Computed values

TlInSe$_2$(211) with a Rb$_2$HgO$_2$(001) overlayer / r2SCAN+rVV10 / work of separation (WoS) 0.448 J/m² / shortest interatomic distance across the interface 2.08 Å / interface dipole barrier -2.27 eV